First-principles data

compound & case & theory & remark & result \\
\hline
gaseous SnCl2(NHMe2) & name: dichloro(dimethylamine)tin & ωB97M-V//ωB97X-D3(BJ) & - & change in the cation's energy on relaxing from the neutral's geometry -0.49 eV \\
gaseous Ni(EtCp) & name: (ethylcyclopentadienyl)nickel & ωB97M-V//ωB97X-D3(BJ) & a ground state's spin is unsure & change in the cation's energy on relaxing from the neutral's geometry -0.03 eV; change in the anion's energy on relaxing from the neutral's geometry -0.04 eV \\
gaseous SeH(NEtMe) & name: (ethylmethylamido)hydridoselenium & ωB97M-V//ωB97X-D3(BJ) & the ion is at best metastable & change in the cation's energy on relaxing from the neutral's geometry -1.28 eV \\
gaseous ZrCl3(NCO) & name: trichloro(isocyanato)zirconium & ωB97M-V//ωB97X-D3(BJ) & - & change in the cation's energy on relaxing from the neutral's geometry -0.48 eV; change in the anion's energy on relaxing from the neutral's geometry -0.59 eV \\
gaseous VH4 & name: vanadium tetrahydride & ωB97M-V//ωB97X-D3(BJ) & - & change in the cation's energy on relaxing from the neutral's geometry (the cation is rearranged) -3.21 eV; change in the anion's energy on relaxing from the neutral's geometry -0.26 eV \\
gaseous La(SiH3)3 & name: tris(silyl)lanthanum & ωB97M-V//ωB97X-D3(BJ) & - & change in the cation's energy on relaxing from the neutral's geometry (the cation is rearranged) -2.51 eV; change in the anion's energy on relaxing from the neutral's geometry -0.20 eV \\
gaseous SiClBr3 & name: tribromochlorosilane & ωB97M-V//ωB97X-D3(BJ) & - & change in the cation's energy on relaxing from the neutral's geometry -0.53 eV \\
gaseous RuFCl2 & name: dichlorofluororuthenium & ωB97M-V//ωB97X-D3(BJ) & a ground state's spin is unsure & change in the cation's energy on relaxing from the neutral's geometry -0.17 eV \\